Simulation summary

According to LAK on r2SCAN geometries, BAs (F-43m) at a substitutional Be doping level of 5.7×10²⁰ cm⁻³ (B-site dopant fraction x = 1.56%) (periodic array of neutral dopants, at the undoped r2SCAN lattice, no spin-orbit coupling) (remark: the same calculation in HSE06 missed its lab check) has a hole optical mass from rigid-band filling of the pure host to the same carrier concentration of 0.338 mₑ and a ħω_p (unscreened, undoped host in the RBA, equal hole density) of 1.53 eV.